Simulation summary

| formula | symmetry | case | method | remark | result |
|---|---|---|---|---|---|
| monoclinic P21/c Hf0.75Zr0.25O2 with 12.5% cation-site La doping and 3.12% of O sites vacant for charge compensation | - | stress-free, Hf21Zr7La4O62 SQS supercell, one configuration | PBEsol | not checked against measurements | mean optical permittivity 4.96 |
| an extra K atom in amorphous Al2O3 | - | charge +1, mean over cells | r2SCAN | not checked against measurements; a learned potential made the glass; a lower path may be missing | barrier to migrate 10 Å from its lowest site 4.10 eV |
| B19 AuCd | Pmma | r2SCAN structure, axes b < a < c | r2SCAN | - | ballistic conductance per area (across the (111) plane) 0.794 ×10¹⁵ S/m² |
| the aqueous cleavage of the Ge-O bond of Ge(OH)3-OGeH3 (a cluster model of GeO2) by HF with H3O⁺ | - | 3 further explicit waters, etchant at 1 mol/L, its parts already together, an alternative to the lowest path found, associative path | ωB97M-V/SMD//B3LYP-D4 | this method missed its lab check | Gibbs energy barrier at 25 °C (largest rise from the reactants or any minimum reached first) 37.9 kJ/mol |